Task: estimate the DFT-r2SCAN result for Sn₂Ir [Fm3̄m].
Answer: share of sunlight that a flat surface absorbs 41 %, plasmonic quality −ε1/ε2 at 250 nm 0.00, reflectance at 250 nm 36 % and transmittance of daylight through a film 10 nm thick 37 %

Task: estimate the r2SCAN+rVV10 result for Hg₂SiSe₄ [I4̄].
Answer: density 6.84 g/cm³ and cohesive energy 2.81 eV/atom

Task: estimate the G0W0 with the Bethe-Salpeter equation (from r2SCAN) result for As₈O₁₁ [P1] (remark: estimated for the indirect exciton, with the direct one at 3.49 eV).
Answer: computed optical gap by G0W0 and the Bethe-Salpeter equation 3.29 eV

Q: What does r2SCAN+rVV10 give for Y3HgInCl12 [Cm]?
A: The volume is 31 Å³ per atom.

Q: What does DFT-r2SCAN give for Ta₂MgTlO₆ [R3]?
A: The density is 9.23 g/cm³, the energy above competing phases is 320 meV/atom, the cohesive energy is 6.18 eV/atom and the states at Fermi level is 0.24 per eV per atom.

Q: What does r2SCAN+rVV10 give for SeI₃Br₂ [Pmm2]?
A: The volume is 41 Å³ per atom.

Task: estimate the DFT-r2SCAN result for PbLiF₃ [R3c].
Answer: energy of formation -2.8 eV per atom

Task: estimate the DFT-r2SCAN result for CuCsS₄ [C2/c].
Answer: net moment 0.0 μB per atom

Q: What does phonons alone in PBEsol, at 300 K give for LaIrSi3 [I4mm]?
A: The mean free path of electrons at 300 K is 8.3 nm.

Task: estimate the DFT-HSE06 result for Cs5AcTe8 [I-4].
Answer: computed band gap 1.4 eV

Task: estimate the rev-vdW-DF2 result for Hf2PbH2 [P-3m1].
Answer: energy of formation -0.2 eV per atom

Task: estimate the optB86b-vdW result for Zr₂PTe₂ [P3̄m1].
Answer: density 6.18 g/cm³, energy above competing phases 6 meV/atom and states at Fermi level 0.39 per eV per atom